Computed values

At the PBEsol ΔSCF on r2SCAN+rVV10 geometries level, a surface Mg atom (bonded to 5 O, and to Cl of the adsorbate; 0.1 Å above the adsorbate-free surface's top heavy atom; one of 2 alike) beside intact adsorbed SiH2Cl2 on bare MgO(100) (coverage 0.71 per nm²) (remark: its lab check passed, but had no case like this; its calibration, in a metal, may not carry over; a bond of the surface opens) shows a core-level Mg 2p3/2 binding energy (from the vacuum level of the adsorbate-free surface, calibrated to one measured line) of 53.71 eV.